| crystal | symmetry | case | method | remark | electron–phonon coupling strength (Huang–Rhys factor) in charge state 0, from the geometry of charge state -1 | effective vibrational energy ħΩ of the charge 0 state along the 0/-1 configuration coordinate [meV] | electron–phonon coupling strength (Huang–Rhys factor) in charge state -1, from the geometry of charge state 0 | effective vibrational energy ħΩ of the charge -1 state along the 0/-1 configuration coordinate [meV] | emission bandwidth at 0 K for hole capture by a center of charge -1 [eV] |
|---|---|---|---|---|---|---|---|---|---|
| quartz (silica) | P3₂21 | Sn_Si-S_O pair, total magnetization (μB): 0 for q = 0, 1 for q = -1 | DFT (r2SCAN) | one vibration describes it poorly; such values missed their lab check | 78 | 19 | 57 | 24 | 0.59 |